| crystal | symmetry | case | functional | remark | surface energy per unit area [J/m²] |
|---|---|---|---|---|---|
| TaSi(0001) surface | P6<sub>3</sub>/mmc, hexagonal | d<sub>slab</sub> = 4.9 Å | DFT-PBEsol | doubtful: it includes the strain energy of another functional's geometry | 1.55 |
| NbSiC<sub>2</sub>(11-20) surface | R3m, rhombohedral | d<sub>slab</sub> = 6.4 Å | DFT-PBEsol | - | 1.93 |
| CdHgZnS<sub>3</sub>(11-20) surface | P3m1, trigonal | d<sub>slab</sub> = 8.0 Å | MACE-MPA-0 (machine-learned potential) | - | 0.23 |
| rhombohedral Sb(0001) surface | - | d<sub>slab</sub> = 3.7 Å | DFT-PBEsol | - | 0.26 |